K2NiF4-type Rb$_{2}$MnF$_{4}$ was studied in r²SCAN+U, where its magnetic moment equals 0.0 μB per atom. Within derived from a search for surface states (r²SCAN), LuGaO$_{3}$ [P6$_{3}$cm, No. 185] is found to have a share of the crystal's semilocal gap that the face keeps of 96 %. HgZn2Te3 [Imm2] was studied in r²SCAN+rVV10, where its density equals 6.55 g/cm³, its energy above competing phases equals 5 meV/atom and its cohesive energy equals 2.32 eV/atom. Within r²SCAN+rVV10, La$_{4}$Ni$_{2}$Ru [I$\bar{4}$2d, No. 122] is found to have a bulk modulus of 55 GPa. Within r²SCANh, CdAl$_{4}$As$_{4}$S [R3m, No. 160] is found to have a formation energy of -0.7 eV per atom. Within r2SCAN meta-GGA, NdTe$_{3}$ [Cmcm, No. 63] (remark: 4f moments left out) is found to have a magnetic moment of 0.0 μB per atom. The (110) surface plane of In$_{32}$GeP$_{31}$ [P$\bar{4}$3m, No. 215] was studied in r²SCAN+rVV10, where its surface energy equals 0.8 J/m². The (10$\bar{1}$1) surface plane of HfMn$_{6}$Ge$_{6}$ [P6/mmm, No. 191] was studied in RPBE, where its surface energy equals 1.4 J/m². NaHf$_{3}$N$_{4}$ [P6$_{3}$/mmc, No. 194] was studied in r2SCAN meta-GGA, where its density equals 10.32 g/cm³, its cohesive energy equals 6.61 eV/atom and its states at Fermi level equals 0.148 per eV per atom. A neutral Se vacancy in Zn6GeSi2Se12 [I-42m] (Se-rich) was studied in r2SCAN meta-GGA, where its formation energy equals 2.2 eV. MgCdSe$_{2}$ [P$\bar{4}$m2, No. 115] was studied in r2SCAN meta-GGA, where its volume equals 28 Å³ per atom. Ba$_{8}$Sr$_{7}$Bi$_{8}$In$_{8}$RhO$_{48}$ [P1, No. 1] was studied in B3LYP, where its formation energy equals -1.9 eV per atom. Within r²SCAN, against HSE06's band edges, the oxygen self-interstitial ($\mathrm{O_{i}}$) in Sr$_{2}$La$_{2}$O$_{5}$ [Cmce, No. 64] is found to have a defect's acceptor level, above the valence-band top of 2.18 eV and a defect's deepest level, from the nearer band edge of 2.18 eV. Ni$_{2}$SiO$_{4}$ spinel was studied in r²SCAN+U, where its gain of a non-collinear order over the lowest collinear one equals 0.6 meV per magnetic atom, its gain of a non-collinear order with the crystal held equals 0.6 meV per magnetic atom, its gain of a non-coplanar order over the lowest flat or collinear one equals 0.0 meV per magnetic atom, its gain of the lowest order found, collinear or not, over the try's own equals 1.1 meV per magnetic atom, its angle between the nearest spins that lie on no one line equals 45 ° and its net moment per magnetic atom with spins free to turn equals 0.00 μB. Within r2SCAN meta-GGA, La$_{5}$RhGa$_{2}$ [Pbam, No. 55] is found to have a volume of 30 Å³ per atom. Br in dilute solid solution in MAX-phase Zr$_{2}$GaC was studied in r2SCAN meta-GGA, where its heat of solution of Br on C's site equals 1.29 eV, its heat of solution of Br on C's site at saturation equals 3.59 eV and its change of volume by one atom of Br on C's site equals 11.7 Å³.